- polar orthorhombic (Pca21) HfO2 with Ag on 6.25% of the cation sites and compensating vacancies on 4.69% of the O sites, stress-free, one quasi-random Hf30Ag2O61 cell: r²SCAN+rVV10 mean static permittivity (at fixed strain) 22.6, static permittivity along the long axis a (at fixed strain) 19.9, static permittivity along b (at fixed strain) 22.0, static permittivity along the polar axis c (at fixed strain) 25.8
- P42/nmc tetragonal Hf0.5Zr0.5O2, Pr on 6.25% of cation sites, compensating O vacancies on 1.56% of O sites, stress-free, one quasi-random Hf15Zr15Pr2O63 cell: PBEsol (remark: the same calculation in r2SCAN+rVV10 missed its lab check; the tetragonal cell is distorted, and is tetragonal only on average) mean static permittivity (at fixed strain) 52.8, lowest principal static permittivity (at fixed strain) 23.4, middle principal static permittivity (at fixed strain) 53.3, highest principal static permittivity (at fixed strain) 81.8
- Si/Ti co-substituted ZrO2 (monoclinic, P21/c) with cation fractions of 3.12% and 3.12%, respectively, stress-free, one quasi-random Zr30SiTiO64 cell: LDA mean static permittivity (at fixed strain) 19.7, lowest principal static permittivity (at fixed strain) 16.2, middle principal static permittivity (at fixed strain) 20.3, highest principal static permittivity (at fixed strain) 22.5
- rocksalt CaO with 4 Ca replaced by Be in a supercell of 16 formula units, one quasi-random cell, stress-free, space group P1, pseudocubic axes a ≤ b ≤ c, single domain at 0 K and fixed strain: r²SCAN+rVV10 with PBEsol's Born charges and ε∞ (remark: this method missed its lab check) mean static permittivity 10.8, static permittivity along a 10.0, static permittivity along b 11.2, static permittivity along c 11.2
- perovskite BaZrO3 with 2 Er for Zr and 1 O vacancy in 8 formula units, lowest arrangement found, stress-free, space group Pmm2, pseudocubic axes a ≤ b ≤ c, single domain at 0 K and fixed strain: LDA (remark: the same calculation in r2SCAN+rVV10 missed its lab check; the cell is polar, so this may be a frozen ferroelectric's response) mean static permittivity 37.8, static permittivity along a 42.9, static permittivity along b 36.2, static permittivity along c 34.4
- tetragonal (P42/nmc) ZrO2 with Sc on 6.25% of the cation sites and Cl on 3.12% of the anion sites, stress-free, one quasi-random Zr30Sc2O62Cl2 cell: PBEsol (remark: the same calculation in r2SCAN+rVV10 missed its lab check; the tetragonal cell is distorted, and is tetragonal only on average; linear only in small fields; functionals disagree widely) mean static permittivity (at fixed strain) 58.2, lowest principal static permittivity (at fixed strain) 20.5, middle principal static permittivity (at fixed strain) 46.1, highest principal static permittivity (at fixed strain) 108.0
- Al/W co-substituted HfO2 (monoclinic, P21/c) with cation fractions of 12.5% and 6.25%, respectively, stress-free, one quasi-random Hf26Al4W2O64 cell: r²SCAN mean static permittivity (at fixed strain) 19.6, lowest principal static permittivity (at fixed strain) 15.0, middle principal static permittivity (at fixed strain) 19.5, highest principal static permittivity (at fixed strain) 24.3
- Ti-substituted Pca2₁ Hf0.5Zr0.5O2, 12.5% of cation sites, (001) film at -2% biaxial strain, one quasi-random Hf14Zr14Ti4O64 cell: r²SCAN (remark: not checked against measurements) mean static permittivity (at fixed strain) 25.9, static permittivity normal to the film (at fixed strain) 28.5, mean optical permittivity 5.14, static permittivity along the long axis a (at fixed strain) 22.6, static permittivity along b (at fixed strain) 26.8, static permittivity along the polar axis c (at fixed strain) 28.5
- tetragonal (P42/nmc) Hf0.5Zr0.5O2 with Eu on 12.5% of the cation sites and compensating vacancies on 3.12% of the O sites, stress-free, one quasi-random Hf14Zr14Eu4O62 cell: r²SCAN+rVV10 (remark: this method missed its lab check; the tetragonal cell is distorted, and is tetragonal only on average; nearer to cubic than to tetragonal) mean static permittivity (at fixed strain) 30.3, lowest principal static permittivity (at fixed strain) 25.4, middle principal static permittivity (at fixed strain) 30.5, highest principal static permittivity (at fixed strain) 35.0
- europium-doped ZrO2 in the polar Pca2_1 phase, Eu on 12.5% of cation sites with compensating V_O on 3.12% of O sites, stress-free, one quasi-random Zr28Eu4O62 cell: r²SCAN (remark: a more distorted form of the stress-free polar phase is lower) mean static permittivity (at fixed strain) 27.3, static permittivity along the long axis a (at fixed strain) 21.5, static permittivity along b (at fixed strain) 27.4, static permittivity along the polar axis c (at fixed strain) 33.2
- magnesium and molybdenum co-doped tetragonal-phase ZrO2 (P42/nmc), at 6.25% and 6.25% of cation sites, respectively, stress-free, one quasi-random Zr28Mg2Mo2O64 cell: LDA (remark: the same calculation in r2SCAN+rVV10 missed its lab check; the tetragonal cell is distorted, and is tetragonal only on average; the cell is held, and may deform if free) mean static permittivity (at fixed strain) 39.5, lowest principal static permittivity (at fixed strain) 23.1, middle principal static permittivity (at fixed strain) 41.6, highest principal static permittivity (at fixed strain) 53.6
- perovskite CaTiO3 with 1 Na for Ca and 1 F for O in 8 formula units, lowest arrangement found, stress-free, space group Pm, pseudocubic axes a ≤ b ≤ c, single domain at 0 K and fixed strain: r²SCAN+rVV10 with PBEsol's Born charges and ε∞ (remark: this method missed its lab check; the perovskite cell's tilts and polarity may come from its cation order; functionals disagree over twofold along one direction; the cell is polar, so this may be a frozen ferroelectric's response; its force constants are noisier than usual; r2SCAN+rVV10 overestimates undoped CaTiO3's permittivity) mean static permittivity 164, static permittivity along a 201, static permittivity along b 222, static permittivity along c 69.3
- La,Ti-codoped polar orthorhombic (Pca2_1) Hf0.5Zr0.5O2 with La on 12.5% and Ti on 6.25% of the cation sites and compensating vacancies on 3.12% of the O sites, stress-free, one quasi-random Hf13Zr13La4Ti2O62 cell: HSE06 mean static permittivity (at fixed strain) 25.0, static permittivity along the long axis a (at fixed strain) 21.8, static permittivity along b (at fixed strain) 25.1, static permittivity along the polar axis c (at fixed strain) 28.1
- barium and tantalum co-doped tetragonal-phase HfO2 (P42/nmc), at 6.25% and 12.5% of cation sites, respectively, stress-free, one quasi-random Hf26Ta4Ba2O64 cell: HSE06 (remark: the same calculation in r2SCAN+rVV10 missed its lab check; the tetragonal cell is distorted, and is tetragonal only on average) mean static permittivity (at fixed strain) 31.8, lowest principal static permittivity (at fixed strain) 24.5, middle principal static permittivity (at fixed strain) 34.1, highest principal static permittivity (at fixed strain) 36.8
- Sc/W co-substituted Hf0.5Zr0.5O2 (monoclinic, P21/c) with cation fractions of 12.5% and 6.25%, respectively, stress-free, one quasi-random Hf13Zr13Sc4W2O64 cell: r²SCAN mean static permittivity (at fixed strain) 19.9, lowest principal static permittivity (at fixed strain) 16.1, middle principal static permittivity (at fixed strain) 20.7, highest principal static permittivity (at fixed strain) 22.9
- perovskite SrZrO3 with 2 Sn for Zr in 8 formula units, one quasi-random cell, stress-free, space group P21/m, pseudocubic axes a ≤ b ≤ c, single domain at 0 K and fixed strain: PBEsol (remark: the same calculation in r2SCAN+rVV10 missed its lab check) mean static permittivity 29.6, static permittivity along a 32.9, static permittivity along b 27.9, static permittivity along c 28.0
- Ca/Ta co-substituted Hf0.5Zr0.5O2 (monoclinic, P21/c) with cation fractions of 3.12% and 6.25%, respectively, stress-free, one quasi-random Zr15Hf14Ta2CaO64 cell: HSE06 mean static permittivity (at fixed strain) 18.6, lowest principal static permittivity (at fixed strain) 15.4, middle principal static permittivity (at fixed strain) 19.3, highest principal static permittivity (at fixed strain) 21.1
- silicon and tin co-doped tetragonal-phase HfO2 (P42/nmc), at 6.25% and 6.25% of cation sites, respectively, stress-free, one quasi-random Hf28Si2Sn2O64 cell: HSE06 (remark: the same calculation in r2SCAN+rVV10 missed its lab check; the tetragonal cell is distorted, and is tetragonal only on average; functionals disagree widely) mean static permittivity (at fixed strain) 21.1, lowest principal static permittivity (at fixed strain) 15.9, middle principal static permittivity (at fixed strain) 22.6, highest principal static permittivity (at fixed strain) 24.8
- polar orthorhombic (Pca21) Hf0.5Zr0.5O2 with Li on 6.25% of the cation sites and compensating vacancies on 4.69% of the O sites, stress-free, one quasi-random Hf15Zr15Li2O61 cell: r²SCAN+rVV10 (remark: the polar phase is strongly distorted; linear only in small fields) mean static permittivity (at fixed strain) 33.1, static permittivity along the long axis a (at fixed strain) 20.4, static permittivity along b (at fixed strain) 25.7, static permittivity along the polar axis c (at fixed strain) 53.3
- tetragonal (P42/nmc) Hf0.75Zr0.25O2 doped with 6.25 at.% Ge (cation basis), stress-free, one quasi-random Hf23Zr7Ge2O64 cell: r²SCAN+rVV10 (remark: this method missed its lab check; the tetragonal cell is distorted, and is tetragonal only on average; the cell is held, and may deform if free) mean static permittivity (at fixed strain) 45.8, lowest principal static permittivity (at fixed strain) 18.8, middle principal static permittivity (at fixed strain) 51.4, highest principal static permittivity (at fixed strain) 67.4
- perovskite CaTiO3 with 3 Ca replaced by Nd and 3 Ti by Al in a supercell of 8 formula units, one quasi-random cell, stress-free, space group P1, pseudocubic axes a ≤ b ≤ c, single domain at 0 K and fixed strain: r²SCAN+rVV10 with PBEsol's Born charges and ε∞ (remark: this method missed its lab check; the perovskite cell's tilts and polarity may come from its cation order; the cell is polar, so this may be a frozen ferroelectric's response; r2SCAN+rVV10 overestimates undoped CaTiO3's permittivity) mean static permittivity 56.2, static permittivity along a 64.4, static permittivity along b 65.3, static permittivity along c 38.9
- perovskite CaTiO3 with 1 Na for Ca and 1 Nb for Ti in 8 formula units, one quasi-random cell, stress-free, space group P1, pseudocubic axes a ≤ b ≤ c, single domain at 0 K and fixed strain: r²SCAN+rVV10 with PBEsol's Born charges and ε∞ (remark: this method missed its lab check; the perovskite cell's tilts and polarity may come from its cation order; the cell is polar, so this may be a frozen ferroelectric's response; its force constants are noisier than usual; r2SCAN+rVV10 overestimates undoped CaTiO3's permittivity) mean static permittivity 200, static permittivity along a 168, static permittivity along b 344, static permittivity along c 87.2
- monoclinic (P21/c) Hf0.5Zr0.5O2 with Se on 6.25% of the anion sites, stress-free, one quasi-random Hf16Zr16O60Se4 cell: r²SCAN mean static permittivity (at fixed strain) 22.6, lowest principal static permittivity (at fixed strain) 18.3, middle principal static permittivity (at fixed strain) 24.4, highest principal static permittivity (at fixed strain) 24.9
- perovskite SrTiO3 with 4 Sr replaced by Ba and 4 Ti by Zr in a supercell of 8 formula units, one quasi-random cell, stress-free, space group P1, pseudocubic axes a ≤ b ≤ c, single domain at 0 K and fixed strain: r²SCAN+rVV10 with PBEsol's Born charges and ε∞ (remark: this method missed its lab check; the cell is polar, so this may be a frozen ferroelectric's response; omits the quantum motion that keeps real SrTiO3 non-polar) mean static permittivity 60.8, static permittivity along a 63.2, static permittivity along b 63.2, static permittivity along c 56.1
- Bi–K co-substituted BaZrO3 perovskite, 1 Bi + 1 K on Ba sites in a 8-f.u. cell, lowest arrangement found, stress-free, space group Pm, pseudocubic axes a ≤ b ≤ c, single domain at 0 K and fixed strain: r²SCAN+rVV10 with PBEsol's Born charges and ε∞ (remark: this method missed its lab check; the cell is polar, so this may be a frozen ferroelectric's response) mean static permittivity 40.0, static permittivity along a 41.3, static permittivity along b 39.9, static permittivity along c 38.7
- rutile cell of 16 TiO2 formula units with 1 Ti replaced with Ga and 1 Li inserted interstitially, lowest arrangement found, stress-free, space group Cm, the ideal rutile cell's axes a ≤ b, single domain at 0 K and fixed strain: r²SCAN+rVV10 with PBEsol's Born charges and ε∞ (remark: this method missed its lab check; the rutile cell can't hold a distortion that may lower it; undoped rutile TiO2 comes out much too soft) mean static permittivity 107, static permittivity along a 87.9, static permittivity along b 92.2, static permittivity along c 139
- monoclinic (P21/c) Hf0.5Zr0.5O2 with Mg on 6.25% of the cation sites and Nb on 12.5% of the cation sites, stress-free, one quasi-random Hf13Zr13Nb4Mg2O64 cell: LDA mean static permittivity (at fixed strain) 19.6, lowest principal static permittivity (at fixed strain) 16.0, middle principal static permittivity (at fixed strain) 20.4, highest principal static permittivity (at fixed strain) 22.5
- P21/c-phase HfO2 doped with magnesium (3.12% of cations), with oxygen vacancies on 1.56% of oxygen sites for charge compensation and on another 1.56% without compensation, stress-free, one quasi-random Hf31MgO62 cell: r²SCAN (remark: not checked against measurements) mean static permittivity (at fixed strain) 17.4, mean optical permittivity 4.63, lowest principal static permittivity (at fixed strain) 14.6, middle principal static permittivity (at fixed strain) 18.1, highest principal static permittivity (at fixed strain) 19.6
- polar Pca2₁ phase of HfO2 with 12.5 cat.% V and N on 6.25% of anion sites, stress-free, one quasi-random Hf28V4O60N4 cell: PBEsol mean static permittivity (at fixed strain) 26.7, static permittivity along the long axis a (at fixed strain) 20.9, static permittivity along b (at fixed strain) 29.7, static permittivity along the polar axis c (at fixed strain) 29.5
- rock-salt MgO with 1 Al in place of Mg and 1 Li in place of Mg in a 16 f.u. cell, lowest arrangement found, stress-free, space group I4/mmm, pseudocubic axes a ≤ b ≤ c, single domain at 0 K and fixed strain: r²SCAN+rVV10 with PBEsol's Born charges and ε∞ (remark: this method missed its lab check; r2SCAN+rVV10 misses the rise in permittivity seen in real (Be,Mg)O films) mean static permittivity 10.1, static permittivity along a 10.1, static permittivity along b 10.1, static permittivity along c 10.0
- tetragonal (P42/nmc) ZrO2 with Ho on 12.5% of the cation sites and compensating vacancies on 3.12% of the O sites, stress-free, one quasi-random Zr28Ho4O62 cell: HSE06 (remark: the same calculation in r2SCAN+rVV10 missed its lab check) mean static permittivity (at fixed strain) 33.9, lowest principal static permittivity (at fixed strain) 30.3, middle principal static permittivity (at fixed strain) 33.8, highest principal static permittivity (at fixed strain) 37.6
- monoclinic (P21/c) HfO2 with La on 3.12% of the cation sites, Y on 3.12% of the cation sites and compensating vacancies on 1.56% of the O sites, stress-free, one quasi-random Hf30LaYO63 cell: LDA mean static permittivity (at fixed strain) 17.8, lowest principal static permittivity (at fixed strain) 14.9, middle principal static permittivity (at fixed strain) 18.6, highest principal static permittivity (at fixed strain) 19.9